Calculated properties

| Compound | Symmetry | Method | Result |
|---|---|---|---|
| tetragonal Cm3Ta2N6 | I4/mmm | r2SCAN meta-GGA | total magnetization 0.00 μB per formula unit |
| orthorhombic AlW3 | Cmmm | r2SCAN meta-GGA | 5d-projected local density of states at the Fermi level per eV per tungsten atom 0.45; 3p-projected local density of states at the Fermi level per eV per aluminum atom 0.071 |
| Ba2HgBr6 | P21/c | r²SCAN+rVV10 | formation energy from the elements -1.9 eV atom⁻¹ |
| rhombohedral Ga2CaSr2 | R-3m | r2SCAN meta-GGA | V/N 31 A^3/atom |